Task: estimate the SevenNet-l3i5 (machine-learned potential) result for KLaTi2O6 (I-42m) (remark: without LO-TO splitting).
Answer: highest zone-center phonon 773 cm⁻¹

Q: What does GGA-PBE give for InCu₃O₂ (R3̄m) (remark: without LO-TO splitting)?
A: The highest zone-center phonon is 594 cm⁻¹.